First-principles data

r²SCAN run on excess hydrogen atom in a-Ti37Al27C36, average over structural realizations, fractional occupancy 0.5 at the lowest-energy site, at equilibrium in an ideal H2 atmosphere (remark: not checked against measurements; a learned potential made the glass) finished: log10 of the gas pressure in bar (25 °C) = -8.9, log10 of the gas pressure in bar (100 °C) = -5.7, log10 of the gas pressure in bar (400 °C) = -0.1